First-principles data

Task: estimate the PBEsol result for ε-TaN(10-11) (P-62m, no. 189) (9.7 Å slab).
Answer: density of states within about 0.2 eV of the Fermi energy 0.358 states/eV per atom

Q: What does WC give for TiPdSi2 (P21/m)?
A: The density of states within about 0.2 eV of the Fermi energy is 0.357 states/eV per atom.

Q: What does PBEsol give for ordered Ba<sub>0.75</sub>Sr<sub>0.25</sub>(110) (Fm-3m, no. 225) (10.3 Å slab)?
A: The density of states within about 0.2 eV of the Fermi energy is 1.344 states/eV per atom.

Task: estimate the LDA result for MgNi(110) (Pm-3m, no. 221) (8.5 Å slab).
Answer: density of states within about 0.2 eV of the Fermi energy 0.498 states/eV per atom

Q: What does PBEsol give for Ni2GeSi (Pmc21)?
A: The density of states within about 0.2 eV of the Fermi energy is 0.254 states/eV per atom.

Q: What does PBEsol give for ZnAgTi<sub>2</sub> (P4/mmm, no. 123)?
A: The density of states within about 0.2 eV of the Fermi energy is 1.214 states/eV per atom, the Fermi velocity averaged over the Fermi surface is 3.099 10⁵ m/s, the spin polarization near the Fermi level is -9.24 % and the largest local magnetic moment (spin contribution) is 0.265 μ_B.

Task: estimate the PBE result for the (101) surface of CoNiSi4 (P4/mmm) (12.3 Å film).
Answer: density of states within about 0.2 eV of the Fermi energy 0.261 states/eV per atom

Q: What does PBE give for Mo<sub>2</sub>WNb(010) (Cmmm, no. 65) (4.5 Å slab)?
A: The density of states within about 0.2 eV of the Fermi energy is 0.922 states/eV per atom.